DFT results

Calculations on O2/Rh(111) with 3/8 ML coadsorbed oxygen (distant from the pair) with r2SCAN (our DFT code) yield an activation barrier for dissociation of O2 of 0.00 eV, an O2 adsorption energy (dissociative) of -2.46 eV and a φ of the starting surface before O2 is added of 6.04 eV.
Calculations on the Cl-decorated W Σ9(114) grain boundary (GB variant 2, interstitial site 2 plus the roomy substitutional site) with r2SCAN (VASP, on a learned potential's structure, cutoff ev: 450, mesh ang: 32, semicore: True) yield a segregation energy normalized by the number of defects of -2.65 eV.
Calculations on the K diffusion jump across site 8 along the 133° Si3+–O–Si4+ linkage in model A of the (111) Si/SiO2 interface at a strain of -2.4% with HSE yield an E_f (relative to the atom in c-Si) of -4.06 eV and an activation energy for migration of 0.0900 eV.
With r2SCAN (our DFT code, on a learned potential's structure, mesh ang: 32), we obtain for a Σ5(100) twist grain boundary in W with C at interstitial site 2 a segregation energy normalized by the number of defects of -3.68 eV and a grain boundary formation energy of 1.90 J/m2.
With kinetic Monte Carlo on the mean of r2SCAN and BEEF-vdW, we obtain for the O/Cu(111) system after a total O2 exposure of 10 L at T = 450 K (remark: a bulk oxide is more stable; a saddle wasn't confirmed) a θ_O of 0.17 ML.
Calculations on Ga substituting for Ge in plane 4 (site 7, 3 Ge and 1 Si neighbors) at the a-Ti0.50(Si,Ge)0.50/Si0.5Ge0.5 interface, wide sample 7 with r²SCAN yield a change in volume relative to the undoped structure of -0.845 Å3, an energy left over after taking out the dopant atom of 0.00064 eV and an unrecovered volume change after removing the dopant (magnitude) of 0.33 Å3.
With r2SCAN (VASP), we obtain for O/Al(1 ML)/Ag(111) an oxygen adsorption energy (θ = 1/4 ML) of -4.33 eV and a surface-normal vibrational wavenumber of O at 1/4 ML of 415 cm⁻¹.
Calculations on O/W(110) at -3% strain with BEEF-vdW (VASP, free layers: 2, k points: 12, layers: 4) yield an oxygen adsorption energy (θ = 1/4 ML) of -3.86 eV.
Calculations on the aluminum dopant replacing germanium at site 3 of atomic plane 4 (coordinated by 1 Ge and 3 Si) at the interface between Si0.5Ge0.5 and amorphous Ti0.50(Si,Ge)0.50, sample 4 with HSE06 + SOC yield a segregation energy relative to the bulk of -0.51 eV and a ΔSBH for electrons of 0.559 eV.
With r2SCAN (our DFT code, on a learned potential's structure), we obtain for the Rh Σ11(113) grain boundary with Si substituted at the tight site a grain boundary specific resistivity of 0.74 fΩ m².
Calculations on the N jump along Si(0)-Si(2+)-O in model A of the SiO2/Si(111) interface (entry 25, with Si-Si bond length 2.41 Å and Si-O-Si bond angle 136°) with PET-MAD (a learned potential) yield an activation energy for migration of 4.84 eV.
With the mean of r2SCAN and BEEF-vdW, we obtain for O/Ni/Ni/Co(0001) an oxygen adsorption energy (θ = 1/4 ML) of -2.51 eV and an energy cost of switching the first and second atomic layers with O on the surface of 0.00 eV atom⁻¹.
With HSE06 + SOC, we obtain for Sb substituting for Si in plane 4 (site 6, 4 Si neighbors) at the a-Ti0.50Si0.50/Si interface, wide sample 6 a segregation energy relative to the bulk of -0.59 eV and a ΔSBH for electrons of -0.428 eV.
With r2SCAN (CP2K, on a learned potential's structure, mesh ang: 40, transmission mesh ang: 180), we obtain for the Cu Σ5(310) grain boundary with C at interstitial site 1 a grain boundary specific resistivity of 0.614 fΩ m².
Calculations on an O adlayer on a monolayer Ir film on Pd(111) under an imposed strain of +1.7% with r2SCAN (VASP, free layers: 2, k points: 12, layers: 4, spin orbit: False) yield an oxygen adsorption energy (θ = 1/4 ML) of -2.62 eV and a surface-normal vibrational wavenumber of O at 1/4 ML of 413 cm⁻¹.
Calculations on O/Y(0001) with r2SCAN (VASP, four layers) (remark: may be unconverged) yield a ΔWF at 1/4 ML coverage of 0.13 eV.
Calculations on B hopping along Si²⁺-Si³⁺-O at a Si(110)/SiO2 interface, model E (entry 42: Si-Si 2.34 Å, Si-O-Si 141°) with charge +1 with HSE yield an energy change ΔE of the diffusion jump of -0.360 eV.
With r2SCAN (CP2K, on a learned potential's structure, mesh ang: 28, transmission mesh ang: 130), we obtain for a Σ3(112) grain boundary in Ir with O in hole 1 a grain boundary specific resistivity of 0.636 fΩ m².
With HSE06 (our DFT code, on a learned potential's structure, coarse mesh), we obtain for the Cl-doped Ir Σ7(123) grain boundary (small-volume substitutional site) a segregation energy normalized by the number of defects of -2.23 eV and a grain boundary formation energy of 0.48 J/m2.
With r2SCAN (VASP, relaxed, cutoff ev: 600, force limit: 0.02), we obtain for C migration along O–Hf–NH (Hf substituting for Si⁴⁺ and NH for O) at the Si(110)/SiO2 interface (model A, site 8, Si–O–Si angles 129° and 153°) an energy change ΔE of the diffusion jump of -2.09 eV.
With r2SCAN (VASP, relaxed, k points: 4, spin orbit: False), we obtain for Se in a void on the film side of the a-Hf0.50Si0.50/Si interface (sample 4, site 3, coordinated by 2 Hf and 5 Si) a segregation energy relative to the bulk of -0.41 eV, a ΔSBH for electrons of -0.05 eV and a change in volume relative to the undoped structure of 13.1 Å3.
With r2SCAN (CP2K, on a learned potential's structure, mesh ang: 28, transmission mesh ang: 130), we obtain for a 2-fold supercell of the Σ13(510) CSL boundary in Mo decorated interstitially with S in void 1 and C in void 2 a grain boundary specific resistivity of 0.845 fΩ m².
With HSE06 (our DFT code, on a learned potential's structure, coarse mesh), we obtain for the Σ19(331) Rh GB (variant 2, supercell ×3) with H_i at site 2 and O_Rh at the tight site a segregation energy normalized by the number of defects of 0.0400 eV and a grain boundary formation energy of 1.56 J/m2.
Calculations on a Σ13(510) GB in Mo with S_i (site 1) + S_i (site 2) with LDA (VASP, on a learned potential's structure) yield a segregation energy normalized by the number of defects of -2.22 eV.